At the LAK on r2SCAN+rVV10 geometries level, S-site-doped 2H-MoS2 (P63/mmc) with an atomic ratio As/(S + As) of 1% (3.7×10²⁰ cm⁻³) (bulk layered material, ordered neutral dopants, lattice constants fixed at pristine r2SCAN+rVV10 values, SOC neglected) (remark: the same calculation in HSE06 missed its lab check) shows a calculated change in the gap between the host-like VBM and CBM on doping of -0.031 eV. At the transition-state theory on optB88-vdW//r2SCAN+rVV10 level, the reaction HfCp(NMe2)3 → Hf(C5H5)(NMe2)2* + NMe2* (HfCp(NMe2)3 = (cyclopentadienyl)tris(dimethylamido)hafnium) at a full inhibitor layer of (dimethylamino)trimethylsilane (bound by SiMe3(NMe2) → SiC5H14N* + ½ H2; 1.9 per nm²) on bare Ru(0001) (1.57 nm² cell, gas at 10 Pa) (remark: not checked against measurements; from a constrained structure, not a true saddle; the inhibitors move aside, over an unknown barrier; with estimated vibrations) shows a common logarithm of the forward reaction rate coefficient (per second, from the adsorbed state) at 250 °C of -8.8. At the r2SCAN+rVV10//rev-vdW-DF2 level, the reaction Ti(N(CH3)2)(NH3)* → Ti(HN(CH3)2)(NH2)* on N/Ti-terminated TiN(100) (remark: the same calculation in rev-vdW-DF2 missed its lab check) shows a transition-state energy relative to the adsorbed reactant of 1.17 eV. At the PBEsol ΔSCF on HSE06 geometries level, an O atom (bonded to 1 Si at 1.64 Å and 2 Hf at 2.15 to 2.19 Å; 2.4 Å from the defect's centre; 0.2 Å into the amorphous SiO2 from the interface) at an O vacancy (charge -1; spin moment 1 μB; 0.5 Å into the monoclinic HfO2 from the interface) in a stack of monoclinic HfO2(001) on amorphous SiO2 (remark: atoms' shifts narrowly missed their lab check; one small model of the interface; the mean of any spin-split line) shows an O 1s core-level shift (CLS) referenced to the same atom in the defect-free cell of -0.44 eV. At the transition-state theory on rev-vdW-DF2//r2SCAN+rVV10 level, the reaction aniline → NHPh* + H* (by N-H scission) on NiSi(010) (bare, space group Pnma, shortest axis b) (supercell area 1.13 nm², p_gas = 10 Pa) (remark: this method missed its lab check on sticking probabilities; assumes that the H is carried off; the slab has a lower form) shows a log10 of the site-normalized net reaction rate in s⁻¹ at 150 °C, with competing channels neglected of 3.9, a log10 of the site-normalized net reaction rate in s⁻¹ at 250 °C, with competing channels neglected of 4.4, a log10 of the site-normalized net reaction rate in s⁻¹ at 350 °C, with competing channels neglected of 4.3 and a log10 of the site-normalized net reaction rate in s⁻¹ at 450 °C, with competing channels neglected of 4.2. According to PBEsol on HSE06 geometries, interstitial nitrogen (N_i) in cubic BN (charge +1, spin 1, about D2d symmetry, nucleus: B with 4 N at 1.53 to 1.58 Å, 2.51 Å from the atom with the most spin, mean of 4 alike) has an isotropic ¹¹B hyperfine coupling constant of 1.15 MHz, a b(¹¹B) (A∥ = a + 2b) of 0.83 MHz, a ¹¹B quadrupolar coupling constant CQ of -0.41 MHz and a N↑ − N↓ in the atom's Voronoi cell of 0.000 electrons. At the r2SCAN with HSE06 band edges level, zinc in an interstitial position (Zn_i) in Ge (remark: a charge may not be stable; a lower state may be missing; this method missed its lab check) shows a most positive thermodynamically stable charge state of 2 e. According to BEEF-vdW on rescaled rev-vdW-DF2 geometries, Si substituting for one Ru atom in the top layer of the Al/Ru-terminated RuAl(110) surface (remark: the same calculation in rev-vdW-DF2 missed its lab check on pure metals) has a substitution energy of Si for Ru relative to bulk Si and bulk Ru of -0.56 eV and a seg. energy (ref. like site at depth 4.2 Å, negative favors this site) of -1.36 eV. According to r²SCAN, the titanium–oxygen complex (Ti_Zr–O_i) in monoclinic ZrO2 (charge 0, C1 symmetry, local vibrational mode: the only one, mainly a stretch of O-O) (remark: its lab check passed, but had no case like this; the structure may be metastable in r2SCAN) has a harmonic vibrational wavenumber of 899 cm^-1, a harmonic wavenumber after ¹⁶O → ¹⁸O isotopic substitution of the defect's oxygen of 874 cm^-1 and a harmonic LVM frequency (¹⁸O instead of ¹⁶O on one atom 1.47 Å away from the defect oxygen) of 874 cm^-1. At the HISS level, a substitutional osmium impurity at the silicon site (Os_Si) in beta-Si3N4 (net spin moment: 1 μB for charge -1, 0 μB for charge -2, metastable defect configuration for charge -2) (remark: one charge is never the lowest (negative U); a lower electronic state was found) shows a mass-weighted lattice relaxation ΔQ between the -1 and -2 charge states of 2.25 amu^½ Å and a ΔR_max between charge states -1 and -2 of 0.13 Å. According to PBE0-D3(BJ)//ωB97X-D3(BJ), the loss of Cl⁻ from InCl2(NiPr2) on gas-phase electron attachment to leave neutral InCl(NiPr2) (remark: not checked against measurements) has a thermodynamic threshold (T = 0 K) of 0.17 eV. According to LAK + Boltzmann transport with a constant relaxation time, alpha′-InAg3 (Pm-3m, no. 221) (geometry optimized at the r²SCAN level) (remark: the same calculation in r2SCAN missed its lab check on Hall coefficients for a constant mean free path) has an ordinary Hall coefficient R0 in the weak-field limit at 295 K (negative for electron-like carriers) of -0.269 ×10⁻¹⁰ m³/C. At the transition-state theory on r2SCAN+rVV10 level, bis(ethylcyclopentadienyl)ruthenium adsorbed on a full inhibitor layer of butylphosphonic acid (bound by BuPO3H2 + OH* → PC4H10O3* + H2O; 4.7 per nm²), less one molecule per cell, on amorphous Ta2O5 with 4.7 OH per nm² (1.27 nm² cell) (remark: not checked against measurements; one patch of a glass that a learned potential made; the reference layer relaxed to a lower form; the slab has a lower form; with estimated vibrations) shows an Arrhenius activation energy of molecular desorption at 250 °C of 0.63 eV, a log10 A (s⁻¹), molecular desorption, 250 °C of 18.2, a 150 °C rate constant for desorption as the intact molecule, as log10(k/s⁻¹) of 10.7, a 250 °C rate constant for desorption as the intact molecule, as log10(k/s⁻¹) of 12.1 and a 350 °C rate constant for desorption as the intact molecule, as log10(k/s⁻¹) of 13.1. At the ωB97X-D3(BJ) level, the entrance-channel complex of the gas-phase NbBr5 + CH3OH → Nb(CH3O)Br4 + HBr protolysis (multiplicity = 1) shows a r_Nb–Br (bond cleaved in the reaction) of 2.49 Å, a Nb–Br Mayer BO (bond cleaved in the reaction) of 1.08, a r_H–O (bond cleaved in the reaction) of 0.97 Å, a H–O Mayer BO (bond cleaved in the reaction) of 0.92, a separation of the niobium and oxygen atoms between which the reaction forms a bond of 2.31 Å and a Nb-O MBO (bond formed on reaction) of 0.32. At the GGA-PBEsol level, perovskite (SrTiO3)_8 containing 4 substitutional Ba at Sr positions (one quasi-random cell, (001) film at -3% biaxial strain, space group P42mc, pseudocubic axes a ≤ b) (remark: not checked against measurements; for one orientation of the dopants; the cell is polar, so this may be a frozen ferroelectric's response; omits the quantum motion that keeps real SrTiO3 non-polar; includes local shifts around the defects) shows a P_ion (formal charges) of 37.3 μC/cm2. At the RPBE//rev-vdW-DF2 level, SiH2I(a) → SiH2(a) + I(a) on the Si-terminated (111) face of CoSi2 shows a transition-state energy relative to the adsorbed reactant of 0.11 eV.